Sc substituting for Hf in Cu2HfP2 (space group P-3m1) (1 in 6) was studied in r²SCAN+D3(BJ), where its substitution energy equals -0.71 eV.
Ta4TiC5 (space group #71) was studied in PBEsol, where its volume equals 10.7 Å³ per atom.
Within r2SCAN, Hf2TaMoGe2 (space group #26) is found to have a DOS within ~0.4 eV of EF of 0.260 states/eV per atom and an energy relative to the composition-weighted average of HfMoGe and HfTaGe in their Pnma forms of -46.20 meV per atom.
Cu4MnSe4 (space group #121) was studied in PBEsol, where its transverse elastic wave velocity in the polycrystal equals 2.094 km s⁻¹ and its elastic Debye temperature θD equals 264.1 K.
Within r²SCAN+D4, cadmium at the gallium position (4-fold site) in ordered Mg0.5Zn0.5Ga2O4 (space group #12) (1 out of 8) is found to have a total spin moment per cell of 1 μ_B and a largest local spin magnetic moment μ_spin of 0.256 μ_B.
Within r²SCAN+SOC, indium at the thallium position in Hf2TlC (space group #194) (1 out of 8) is found to have a substitution energy of -0.27 eV.
Within PBEsol, the (001) facet of DyPtGa (space group #62) (3.8 Å thick layer) is found to have an electron work function of 2.75 eV.
Within PBEsol+DMFT, silicon at the gallium position in Co7Ga (space group #225) (1 out of 4) is found to have a largest persistent d-electron local moment in the paramagnet of 0.748 μ_B and a largest unscreened (instantaneous) d-shell local moment of 1.624 μ_B.